Calculated properties

PET-OMat-S (machine-learned potential) gives AuCu4Al5 (Cm) an enthalpy of formation of -0.23 eV/atom.
r2SCAN+D3(BJ) gives ReMo2WS8 (Pmm2) an enthalpy of formation of -0.88 eV/atom.
BLYP gives ZrTi3Si2Ge2 (Pmm2) an enthalpy of formation of -0.31 eV/atom.
DFT (r2SCAN) gives SnTi2BaO6 (P4/mmm) (remark: doubtful: it includes the strain energy of another functional's geometry) an enthalpy of formation of -2.91 eV/atom.
PET-OMat-S (machine-learned potential) predicts that Hg2MgN2 (I4/mcm) has an enthalpy of formation of 1.17 eV/atom.
DFT-PBE predicts that LaFe4P12 (Im-3) (remark: doubtful: it includes the strain energy of another functional's geometry) has an enthalpy of formation of -0.58 eV/atom.
DFT-PBEsol predicts that InNbC2 (P3m1) (P3m1 order with 12% unlike pairs) has an enthalpy of formation of 0.61 eV/atom.
optB88-vdW gives TiMo3Te8 (P-6m2) an enthalpy of formation of -0.32 eV/atom.
DFT-PBEsol predicts that Fe2PSe5 (Imma) has an enthalpy of formation of 0.06 eV/atom.
DFT (r2SCAN) gives PtNi3GeSi3 (Pm) (remark: doubtful: it includes the strain energy of another functional's geometry) an enthalpy of formation of -0.47 eV/atom.
DFT-PBEsol predicts that Sn2LaNaO6 (I-42m) has an enthalpy of formation of -2.17 eV/atom.
PET-OMat-S (machine-learned potential) gives Ga2InAs3 (Imm2) an enthalpy of formation of -0.29 eV/atom.
PBE+U predicts that Pb2Mn3O9 (Cc) has an enthalpy of formation of -1.52 eV/atom.
DFT (LDA) predicts that Sb2AlP3 (P-3m1) has an enthalpy of formation of -0.01 eV/atom.
DFT-PBE predicts that cubic GeTe (Fm-3m) has an enthalpy of formation of -0.08 eV/atom. When GeTe (R3m) is measured, the formation enthalpy is -7.8 kcal/mol, or -0.169 eV/atom (298 K).
MACE-MPA-0 (machine-learned potential) gives In5PAs4 (I-4m2) an enthalpy of formation of -0.24 eV/atom.
r2SCAN+rVV10 gives beta-silver bismuth selenide (remark: doubtful: it includes the strain energy of another functional's geometry) an enthalpy of formation of -0.33 eV/atom. Experiment gives AgBiSe2 (P-3m1) a formation enthalpy of -0.244 eV/atom (298 K, EMF).
MS2 gives AgHf2 (Cmcm) (remark: doubtful: it includes the strain energy of another functional's geometry) an enthalpy of formation of 0.08 eV/atom.
DFT-PBEsol predicts that TiHf3B4 (Cmmm) has an enthalpy of formation of -0.38 eV/atom.
PBE+U gives CrLi4F7 (F-43m) an enthalpy of formation of -3.17 eV/atom.
DFT (r2SCAN) gives Sc2InAlN4 (R3m) (R3m order with 30% unlike pairs) (remark: doubtful: it includes the strain energy of another functional's geometry) an enthalpy of formation of -1.37 eV/atom.
r2SCAN+D3(BJ) gives zinc-blende SnGe (remark: doubtful: it includes the strain energy of another functional's geometry) an enthalpy of formation of 0.03 eV/atom.
WC gives a nanosheet of CrOCl (chromium(III) oxychloride) an enthalpy of formation of -1.69 eV/atom.
PET-OMat-S (machine-learned potential) gives Ga7AlSb8 (P-4m2) an enthalpy of formation of -0.14 eV/atom.